{"compound": "clean ruthenium (0001) surface", "system": "ordered monolayer of the phosphonic acid C7H9O3P (R-PO(OH)2 → RPO3H* + ½ H2, R = benzyl), 3.97 molecules/nm², 2 per cell", "method": "r2SCAN+rVV10 on rev-vdW-DF2 geometries", "remark": "not checked against measurements", "ΔE_rxn per molecule (vs uncoated surface + gas, negative if favourable) [eV]": -2.82, "Φ_bare [eV]": 5.17}
{"compound": "clean tantalum (110) surface", "system": "ordered monolayer of the amine C4H11N (R-NH2 → RNH2*, R = butyl), 4.35 molecules/nm², 1 per cell", "method": "optB88-vdW on rev-vdW-DF2 geometries", "remark": "this kind of calculation missed its lab check; such changes were mostly too negative; noisy by about 0.05 eV", "coating-induced work function change [eV]": -2.77}
{"compound": "β-silicon nitride", "system": "Si-site vanadium, q = -2, S = 3/2, approximate Cs symmetry", "method": "DD-PBE0 on HSE06 geometries", "total nitrogen spin population [electrons]": 0.31, "total silicon spin population [electrons]": 0.19, "total vanadium spin population [electrons]": 2.50}
{"compound": "Zn at the Rh(111)/α-quartz SiO₂(0001) coincidence interface with O-terminated SiO₂", "system": "1 solute per 0.81 nm², 13:4 surface unit cell match, twist angle 13.9°, SiO₂ strain -1.5% and -1.5%", "method": "GGA-PBEsol", "remark": "the same calculation in r2SCAN missed its lab check; an idealized interface, with no sites tried inside the SiO2; the fracture surfaces are metastable; the bare oxygen-rich face may have a lower form", "free-surface minus interface segregation energy per solute atom (Rice-Wang, negative = embrittling), with the solute on the Rh fracture surface [eV]": -0.68}
{"compound": "the gas-phase dissociation SbMe2(OSiMe3)⁺ → SbMe2 + OSiMe3⁺ (rearranged)", "method": "ωB97M-V//ωB97X-D3(BJ)", "remark": "not checked against measurements", "D(0 K) [eV]": 1.64}
{"compound": "CH₃Cl* → CH₃* + Cl* on Al/Cu-terminated η2-CuAl(001) (axes b < c < a)", "method": "harmonic transition-state theory on RPBE//rev-vdW-DF2", "log10 kf(200 °C) in s⁻¹": 7.1, "log10 kf(300 °C) in s⁻¹": 8.1, "log10 kf(400 °C) in s⁻¹": 8.8, "log₁₀(k_−1/s⁻¹), reverse step, per site with θ = 1 for each reacting adsorbate, T = 300 °C": -11.5, "log₁₀ of the surface reaction probability per collision from the gas phase at 300 °C": -7.2}
{"compound": "clean wurtzite ZnO(10-10)", "system": "ordered monolayer of the thiol C11H22S (R-SH → RS* + H*, R = undec-10-enyl, H* on a surface anion), 4.47 molecules/nm², 3 per cell", "method": "BEEF-vdW on rev-vdW-DF2 geometries", "remark": "not checked against measurements", "ΔE_rxn per molecule (vs uncoated surface + gas, negative if favourable) [eV]": -2.21}
{"compound": "dissociation of adsorbed N₂H₄ into 2 adsorbed NH₂ on Rh(211) at a Cl precoverage of 5.6 nm⁻²", "system": "lateral cell area: 1.07 nm²", "method": "harmonic transition-state theory on RPBE//rev-vdW-DF2", "log10 kf(200 °C) in s⁻¹": 6.3, "log10 kf(300 °C) in s⁻¹": 7.7, "log10 kf(400 °C) in s⁻¹": 8.8, "log₁₀(k_−1/s⁻¹), reverse step, per site with θ = 1 for each reacting adsorbate, T = 300 °C": 2.7}